DFT results

[DFT-r2SCAN] Fr₂KRuF₆ (Fm-3m), neutral potassium antisite on the francium site (KFr), periodic cell with 30 atoms: density of states within about 0.4 eV of the Fermi energy = 0.126 states/eV per atom, spin polarization P close to the Fermi level = -95.23 %, total magnetic moment per cell = 3 μB, maximum local spin moment = 0.722 μB
[HISS] YZr₂Ga (Cmcm), (110) face, 8.3-Å-thick slab: calculated electronic band gap = 0.0 eV
[DFT-r2SCAN] Y₅S₆ (C2/m), (010) face, 5.8-Å-thick slab: calculated electronic band gap = 0.0 eV
[MACE-MPA-0 (machine-learned potential)] K₂MgSnS₄ (I-42m): G_VRH = 14.08 GPa, E_Hill = 35.72 GPa, single-crystal elastic constant C11 = 45.88 GPa, single-crystal elastic constant C12 = 16.43 GPa, single-crystal elastic constant C13 = 7.65 GPa, single-crystal elastic constant C33 = 79.02 GPa
[r2SCAN+SOC] Y₂Pt (Pnma): density of states within about 0.4 eV of the Fermi energy = 0.886 states/eV per atom
[vdW-DF3-opt2] Ti₅Ru₄Al (P4/mmm), (101) face, 12.0-Å-thick slab: density of states within about 0.2 eV of the Fermi energy = 0.625 states/eV per atom
[HSE03] In3Ga4AlN8 (R3m), neutral Ga vacancy (site 2 of 4), 48-atom cell: calculated largest energy gap near the Fermi level = 0.230 eV, calculated electronic gap between occupied and empty levels = 0.230 eV, total magnetic moment per cell = 3 μB, maximum local spin moment = 0.641 μB
[DFT-r2SCAN] SrAuO₂ (C2/m), phosphorus-on-oxygen substitution (PO) (4-fold site), 1-in-12 replacement: total magnetic moment per cell = 1 μB, maximum local spin moment = 0.364 μB